gas-phase reaction InMe2(NHtBu) → InMe2(NH2) + Me2C=CH2 by PBE0-D3(BJ) (remark: not checked against measurements) → enthalpy of reaction at 298 K 67.5 kJ mol⁻¹, reaction entropy ΔS_r (298 K, 1 bar) 191 J/(mol K)
Y-substituted wurtzite GaN (8.33% cation-site substitution), (0001) film, in-plane biaxial strain -2%, a single quasi-random Ga₄₄Y₄N₄₈ configuration by r2SCAN (remark: the same calculation in r2SCAN+rVV10 missed its lab check) → ε∞ (E ⊥ c) 5.45, ε∞ (E ∥ c) 5.74
cluster of 5 Al atoms on a 4H-SiC(0001) surface whose top-layer Si atoms are each terminated by a single H by r2SCAN+rVV10 (remark: this method missed its lab check; reactions weren't searched for, so a lower one may exist) → relative energy of the surface-bond-cleaving geometry versus the lowest-lying intact geometry -0.49 eV
near-interfacial V_O in an amorphous Al₂O₃/InGaZn₄O₇ bilayer, both layers amorphous, 6.7 Å into the amorphous InGaZn4O7 from interface 2, total charge +1, reaction: H in the O vacancy → the vacancy + H on a nearby anion by HISS + transition-state theory with a kT/h prefactor (remark: one path at one site in one model; the products have a lower arrangement; not checked against measurements) → log10 k_r (s⁻¹, ZPE-corrected, T = 125 °C) -7.1, log10 k_r (s⁻¹, ZPE-corrected, T = 400 °C) 1.3
HfO₂(1̄11) (monoclinic, clean surface), band of the Mo-Cl stretch of Cl bonded to Mo (one mode per cell) at the reacting site after the step MoO2Cl2 → MoO2Cl* + Cl*, in-plane cell area of 1.3 nm² by PBEsol (remark: such values missed their lab check in r2SCAN+rVV10; the product may have lower forms) → vibrational frequency in the harmonic approximation 411 cm-1
an isolated pair of neutral Zn and Hf atoms, lowest electronic state found, classical scattering by the repulsive part of the potential, by centre-of-mass energy by scalar-relativistic CCSD(T) (remark: not checked against measurements; less sure, as one determinant describes the pair poorly) → σ_MT(E = 100 eV) 4.33 Å²
gaseous SiS2, name: silicon disulfide by PBE0-D3(BJ)//ωB97X-D3(BJ) → vertical IE 10.19 eV, AIE 10.14 eV
wurtzite Al₀.₆₇Sc₀.₃₃N doped with Hf (6.25% of cation sites), charge-compensated by cation vacancies (2.08% of cation sites), unstressed, disorder represented by a single Al₂₈Sc₁₆Hf₃N₄₈ quasirandom cell by LDA (remark: the same calculation in HSE06 missed its lab check) → calculated bandgap (counting any defect levels) 2.5 eV
Al₂Cu (I4/mcm, No. 140), 0.2 at.% Cu-rich by r2SCAN + dilute-defect thermodynamics (remark: this method missed its lab check on diffusion in compounds) → in-plane (⟂ c) effective diffusion activation energy at 300 °C, Al vacancy mechanism, including formation and migration terms 1.56 eV, in-plane (⟂ c) effective diffusion activation energy at 300 °C, Cu vacancy mechanism, including formation and migration terms 2.69 eV, effective activation energy for diffusion in the basal plane via the Al antisite-vacancy pair at 300 °C (formation + migration) 4.14 eV, in-plane (basal) effective diffusion activation energy for interstitial Al at 300 °C, sum of formation and migration energies 2.63 eV, in-plane (basal) effective diffusion activation energy for interstitial Cu at 300 °C, sum of formation and migration energies 2.11 eV
fluorine interstitial (F_i) in amorphous InGaZnO₄, charge -1, as a fluoride ion, with F bonded to Zn at 2.08 Å, In at 2.20 Å, Zn at 2.39 Å, Zn at 2.50 Å by r2SCAN (remark: a learned potential made the glass) → highest harmonic LVM wavenumber of the defect in a rigid host 318 cm-1, QTAIM charge of that F atom -0.81 e
bare Cu(111) versus amorphous SiO2 with 4.1 Si-CH3 per nm², initial uptake of methoxo(methyl)bis(methylcyclopentadienyl)hafnium with no inhibitor, precursor at 10 Pa by transition-state theory on r2SCAN+rVV10 (no better than guessing on published processes) (remark: this method missed its lab check on sticking probabilities; first steps on ideal surfaces, not a film's selectivity; one patch of a glass that a learned potential made; the limits are for a further step that takes 1 s or no time; the slab may have a lower form; this approach missed its lab check on selectivity; uptake on Cu(111) may be too high; uptake on methylated SiO2 may be too low) → lower limit of log10 of the uptake rate on Cu(111) over that on methylated SiO2 (150 °C) 19.5, lower limit of log10 of the uptake rate on Cu(111) over that on methylated SiO2 (250 °C) 15.6, lower limit of log10 of the uptake rate on Cu(111) over that on methylated SiO2 (350 °C) 13.2, upper limit of log10 of the uptake rate on Cu(111) over that on methylated SiO2 (150 °C) 24.7, upper limit of log10 of the uptake rate on Cu(111) over that on methylated SiO2 (250 °C) 20.6, upper limit of log10 of the uptake rate on Cu(111) over that on methylated SiO2 (350 °C) 17.5
Lu-substituted wurtzite GaN (16.7% cation-site substitution), zero stress, one Ga₄₀Lu₈N₄₈ special quasirandom structure (SQS), single-domain by r2SCAN+rVV10 (remark: not checked against measurements) → e33 1.26 C m⁻², e31 -0.52 C m⁻², e15 -0.30 C m⁻², effective piezoelectric stress coefficient e31,f of a clamped film -1.01 C m⁻²
In-Ga-Zn oxide (amorphous, 5:1:3 metal atomic ratio), In atom (bonded to 6 O at 2.09 to 2.47 Å), melt-quench model no. 2, without defects by LAK on r2SCAN geometries (remark: such values missed their lab check, which had only other elements; a learned potential made the glass) → ¹¹⁵In nuclear quadrupole coupling constant (C_Q) -176 MHz
gas-phase reaction Al(N(CH3)2)2(MeCp) → AlH(N(CH3)2)2 + cyclo[C(CH2)CHCHCHCH] by r2SCAN+rVV10//PBE0-D3(BJ) (remark: the same calculation in ωB97M-V missed its lab check on main-group barriers; a bond opens before this saddle, over an unknown barrier) → activation enthalpy of an individual reaction step at 298 K 190.6 kJ mol⁻¹
Al₂O₃ (R3̄c, No. 167), corundum crystal structure, triaxial tension with σ_1 = σ_2 = σ_3 by PBEsol → negative pressure −P at an average linear strain of 0.8% 5.52 GPa, negative pressure −P at an average linear strain of 2% 12.8 GPa, negative pressure −P at an average linear strain of 4% 22.5 GPa, negative pressure −P at an average linear strain of 6% 29.7 GPa, negative pressure −P at an average linear strain of 8% 35.0 GPa
reactant complex of the gas-phase ligand exchange Cu(hfac)(vtms) + AlH3 → CuH(vtms) + AlH2(hfac), singlet; hfac: hexafluoroacetylacetonate, vtms: vinyltrimethylsilane, SiC5H12 by ωB97X-D3(BJ) → S − ΣS(free reactants) at 298 K, 1 bar -155.6 J/(mol K), length of the additional Cu-Al bond between the two reactants 2.92 Å, Mayer bond order of the additional Cu–Al bond between the two reactants 0.20, length of the additional C-Al bond between the two reactants 2.18 Å, Mayer bond order of the additional C–Al bond between the two reactants 0.49, Hirshfeld charge of the first reactant fragment 0.21 e
a (110) superlattice of rutile TiO2 and SiO2, 2 and 2 cation planes in turn, stress-free, space group Pma2, the ideal rutile cell's axes a ≤ b by PBEsol (remark: not checked against measurements; functionals disagree on whether it's polar; undoped rutile TiO2 comes out much too soft) → average a-axis polar displacement of titanium atoms 0.000 Å, mean Ti polar displacement ⟨u_b⟩ 0.000 Å, mean Ti polar displacement along the c axis 0.035 Å
ZrO₂:(Ga,Ta) in the polar Pca2₁ phase, on 6.25% and 6.25% of cation sites respectively, stress-free, one SQS (Zr₂₈Ga₂Ta₂O₆₄), homogeneous switching, polar layers become spacers and spacers become polar by HSE06 on r2SCAN+rVV10 geometries (remark: not checked against measurements; the band's highest image may be no saddle; may be too low, as this method's own top may lie elsewhere; another path to the same state is lower) → ferroelectric switching barrier 13.3 meV per formula unit
amorphous In-Ga-Zn oxide (In:Ga:Zn = 3:1:2), Ga atom (with a share of the trapped electrons; neighbours O at 1.88, 1.88 and 1.94 Å; nearest metal In at 2.84 Å; 1.5 Å from the defect) at an O vacancy (charge 0; the missing O was bonded to 2 In and 1 Ga; nearest metals Ga at 1.5 Å, In at 1.8 Å, In at 2.5 Å, Ga at 3.4 Å and Zn at 3.5 Å) by r2SCAN ΔSCF (remark: not checked against measurements; a learned potential made the glass) → E_B(Ga 2p) − ⟨E_B(Ga 2p, defect-free film)⟩ -0.14 eV
Zr(NMe2)4 adsorbed on α-cristobalite SiO2(101) with 4.9 single silanols per nm², coverage 0.61 per nm², reacted: ZrC8H26N4 (with H2 from the surface, on O) by ωB97M-V//r2SCAN+rVV10 (remark: the same calculation in r2SCAN+rVV10 missed its lab check; other products may be lower) → E_ads for reactive adsorption from the gas phase (negative if exothermic) -3.00 eV
gaseous GaH2(NHMe), name: dihydrido(methylamido)gallium by binary-encounter-Bethe (BEB) theory on Hartree-Fock orbitals with an ωB97M-V threshold (remark: not checked against measurements) → total EI cross section (70 eV) 8.99 Å², total EI cross section (100 eV) 8.77 Å², total EI cross section (200 eV) 7.11 Å², total EI cross section (500 eV) 4.36 Å², total EI cross section (1000 eV) 2.73 Å²
surface reaction BH₃_ads → BH₂_ads + H_ads on Ru(0001) with 5.9 × 10¹⁴ cm⁻² of preadsorbed Cl, in-plane cell area 1.02 nm² by rev-vdW-DF2 → r(B···H) of the scissile bond in the transition structure 2.47 Å, magnitude of the imaginary frequency at the transition state in the rigid-slab approximation 216 cm-1, net adsorbate charge at the transition state from Bader analysis -0.23 e, zero-point energy correction to the forward activation energy -0.10 eV
hydroxylated bixbyite In2O3(111), with 3.4 bridging OH per nm², Mo atom (in ClMoO2; bonded to 2 O and Cl, and to O of the surface) of the adsorbed product of the step O-H* + MoO2Cl2 → O-MoO2Cl* + HCl, coverage 0.56 per nm² by r2SCAN ΔSCF on r2SCAN+rVV10 geometries (remark: its lab check passed, but had no case like this; its calibration, in a metal, may not carry over; the product may have lower forms; less sure, as electrons probably drifted into a level that the hole pulls down; functionals disagree widely; less sure for a transition metal in a compound) → molybdenum 3d5/2 ionisation energy referred to the adsorbate-free surface's vacuum level after calibration against a single measured line 236.96 eV
baddeleyite (ZrO₂), Hᵢ, Δμ_i = 0 for all elements, relative to the elemental phases by r2SCAN with HSE06 band edges (remark: a lower state may be missing; not checked against measurements) → defect formation energy E^f for a mid-gap Fermi level -0.05 eV, ground-state defect charge for E_F − E_V = E_g/2 1 e
MgO (Fm-3m), N on O's site, charge +1, 2 unpaired electrons, no free-carrier scattering, 1e20 defects/cm³ by PBEsol (partly with r2SCAN force constants) + T-matrix and Boltzmann transport (remark: the same calculation in r2SCAN missed its lab check on dopants that give free carriers; leaves out scattering by the defect's spin or reorientation; sensitive to a small gap between the defect's levels) → mean phonon-defect scattering rate τ⁻¹ at 2 THz from the mass perturbation V_M alone 0.00060 ns⁻¹, mean phonon-defect scattering rate τ⁻¹ at 3 THz from the mass perturbation V_M alone 0.0029 ns⁻¹, mean phonon-defect scattering rate τ⁻¹ at 4 THz from the mass perturbation V_M alone 0.0087 ns⁻¹, mean phonon-defect scattering rate τ⁻¹ at 6 THz from the mass perturbation V_M alone 0.037 ns⁻¹, mean phonon-defect scattering rate τ⁻¹ at 8 THz from the mass perturbation V_M alone 0.057 ns⁻¹, mean phonon-defect scattering rate τ⁻¹ at 12 THz from the mass perturbation V_M alone 3.9 ns⁻¹
Cu₂Bi₂YO₄Se₂ (I4/mmm, No. 139), r²SCAN geometry by r2SCAN with spin–orbit coupling + Boltzmann transport with a constant mean free path (remark: not checked against measurements) → transverse orbital magnetoresistance Δρ/ρ at Bλ = 100 T nm (averaged over three axes) 1.5 %, transverse orbital magnetoresistance Δρ/ρ at Bλ = 1000 T nm (averaged over three axes) 48 %, longitudinal orbital magnetoresistance Δρ/ρ at Bℓ = 100 T nm, averaged over three axes 0.23 %, longitudinal orbital magnetoresistance Δρ/ρ at Bℓ = 1000 T nm, averaged over three axes 5.0 %
In-Ga-Zn oxide (amorphous, 1:3:6 metal atomic ratio), Zn atom (with a share of the trapped electrons; neighbours O at 1.97, 2.04 and 2.07 Å; nearest metal Zn at 2.50 Å; 3.55 Å from the defect) at interstitial H (charge -1; as a hydroxyl; nearest metals Ga at 2.3 Å, Zn at 2.4 Å, Zn at 2.5 Å, Zn at 2.6 Å and Zn at 2.6 Å) by HSE06 on r2SCAN geometries (remark: such values missed their lab check; a learned potential made the glass; metals trap two of the electrons, and in HSE06 such forms are almost never as stable as charge +1; includes a lasting rearrangement of the glass) → ⁶⁷Zn quadrupolar coupling constant C_Q 14.7 MHz, electric field gradient asymmetry parameter 0.87
diamond (C), Ru_{C}, N↑ − N↓ equivalent to 0 μB at q = 0 and 1 μB at q = -1 by HISS (remark: from an extrapolated curve; such barriers missed their lab check, and real ones can be far lower) → classical electron-capture energy barrier from the crossing of the configuration-coordinate curves, initial charge 0 0.13 eV
Te-doped Si (Fd-3m, 9.2×10²⁰ cm⁻³, 1.85 at.% substitutional Te), neutral dopants in a periodic supercell, undoped r2SCAN lattice parameters, without SOC by HSE06 on r2SCAN geometries (remark: not checked against measurements) → Fermi level position above the conduction band edge of the undoped host in the rigid-band approximation (RBA) at the same electron count 0.395 eV, density of states at the Fermi energy for a rigid-band model of the pristine host with equal electron density 8.1e+21 per eV per cm³
isolated neutral In–Re diatomic system, lowest state found, referenced to the free atoms by scalar-relativistic Hartree-Fock (remark: not checked against measurements) → pair potential V(r) at r = 0.9 Å 448.8 eV, pair potential V(r) at r = 1 Å 283.3 eV
gas-phase DEA reaction FeF(CO)₃ + e⁻ → Fe(CO)₃⁻ + F by PBE0-D3(BJ)//ωB97X-D3(BJ) (remark: not checked against measurements; a ground state's spin is unsure) → reaction threshold energy from thermochemistry at 0 K 2.76 eV
B2 AlRh (Pm3̄m, No. 221), r²SCAN geometry by r2SCAN with spin–orbit coupling → ρλ at constant λ 17.4 ×10⁻¹⁶ Ω m²